Simulation summary

According to DFT (PBE), the (111) surface of K in Im-3m (10.5 Å film) (remark: doubtful) has a density of states N(E) averaged over approximately E_F ± 0.2 eV of 0.956 states/eV per atom. According to PBE+D3(BJ), BiVSe₄ in P2/m (remark: doubtful: the cell's symmetry or starting geometry may have kept it from a lower structure) has a density of states N(E) averaged over approximately E_F ± 0.2 eV of 0.534 states/eV per atom, a DOS spin polarization near E_F of 46.08 % and a largest local magnetic moment (spin contribution) of 0.650 μ_B. According to DFT (PBE), Mg₂ZnSi₂(001) surface in P2/c (16.7 Å thick film) has a density of states N(E) averaged over approximately E_F ± 0.2 eV of 0.202 states/eV per atom. According to DFT (PBEsol), PtNiGeSi in P2₁/m has a density of states N(E) averaged over approximately E_F ± 0.2 eV of 0.319 states/eV per atom. At the r2SCAN meta-GGA level, a (001) slab of Ta₃GeSi₅ (approximately 13 Å in thickness, {0001}-oriented in the parent hexagonal frame, tin in place of the outermost silicon) shows a density of states N(E) averaged over approximately E_F ± 0.2 eV of 0.579 states/eV per atom. At the DFT (PBE) level, WMo₂AlN₄(010) surface in Cm (4.6 Å thick film) shows a density of states N(E) averaged over approximately E_F ± 0.2 eV of 0.261 states/eV per atom. At the LDA (VWN) level, the (100) surface of Hg2In in I4/mmm (5.5 Å film) shows a density of states N(E) averaged over approximately E_F ± 0.2 eV of 0.577 states/eV per atom. According to DFT (PBE), WC-type MoN in P-6m2 has a density of states N(E) averaged over approximately E_F ± 0.2 eV of 0.559 states/eV per atom and a ⟨v_F⟩ of 6.159 10⁵ m/s. According to DFT (PBEsol), Mg₂PdZn in P4/mmm has a density of states N(E) averaged over approximately E_F ± 0.2 eV of 0.309 states/eV per atom. According to DFT-LDA, L10 NiFe(110) surface in P4/mmm (5.2 Å thick film) has a density of states N(E) averaged over approximately E_F ± 0.2 eV of 0.985 states/eV per atom, a DOS spin polarization near E_F of -64.65 % and a largest local magnetic moment (spin contribution) of 2.952 μ_B. According to DFT (PBEsol), MoRuNi(001) surface in C2/m (6.0 Å thick film) has a density of states N(E) averaged over approximately E_F ± 0.2 eV of 1.222 states/eV per atom. At the LDA (VWN) level, rock-salt AlAs(001) surface in Fm-3m (5.2 Å thick film) shows a density of states N(E) averaged over approximately E_F ± 0.2 eV of 0.465 states/eV per atom. At the RPBE level, FeNiB₂(100) surface in Pmn2₁ (6.1 Å thick film) (remark: doubtful) shows a density of states N(E) averaged over approximately E_F ± 0.2 eV of 0.487 states/eV per atom. At the DFT (PBEsol) level, NbReGe₄(100) surface in C2/m (8.3 Å thick film) shows a density of states N(E) averaged over approximately E_F ± 0.2 eV of 0.665 states/eV per atom. According to DFT-LDA, Ti2CSi in Imm2 has a density of states N(E) averaged over approximately E_F ± 0.2 eV of 0.892 states/eV per atom and a ⟨v_F⟩ of 2.095 10⁵ m/s. According to DFT (PBEsol), the (10-10) surface of K2RhF6 in P-3m1 (9.9 Å film) has a density of states N(E) averaged over approximately E_F ± 0.2 eV of 0.816 states/eV per atom, a DOS spin polarization near E_F of -98.00 % and a largest local magnetic moment (spin contribution) of 0.524 μ_B. At the DFT-LDA level, a sheet of FeCl2 in R-3m (3 layers) shows a density of states N(E) averaged over approximately E_F ± 0.2 eV of 0.934 states/eV per atom, a DOS spin polarization near E_F of -100 % and a largest local magnetic moment (spin contribution) of 3.375 μ_B. According to DFT (PBE), Ni₂B(101) surface in I4/mcm (8.1 Å thick film) has a density of states N(E) averaged over approximately E_F ± 0.2 eV of 0.639 states/eV per atom. According to PW91, the (010) surface of CoFe in Cmmm (6.0 Å film) has a density of states N(E) averaged over approximately E_F ± 0.2 eV of 0.896 states/eV per atom, a DOS spin polarization near E_F of -56.55 % and a largest local magnetic moment (spin contribution) of 2.688 μ_B. According to DFT (PBE), Fe₃Si(110) surface in Fm-3m (7.9 Å thick film) (remark: doubtful) has a density of states N(E) averaged over approximately E_F ± 0.2 eV of 0.892 states/eV per atom. At the DFT (PBE) level, Pt₂SSe₂Te in Cm shows a density of states N(E) averaged over approximately E_F ± 0.2 eV of 0.224 states/eV per atom. At the WC level, TaMo₃N₄ in P-3m1 shows a density of states N(E) averaged over approximately E_F ± 0.2 eV of 0.352 states/eV per atom. According to DFT (PBE), MoP in P-6m2 has a density of states N(E) averaged over approximately E_F ± 0.2 eV of 0.384 states/eV per atom and a ⟨v_F⟩ of 6.273 10⁵ m/s. At the revPBE+D3(BJ) level, Ge₃C in P3m1 shows a density of states N(E) averaged over approximately E_F ± 0.2 eV of 0.190 states/eV per atom.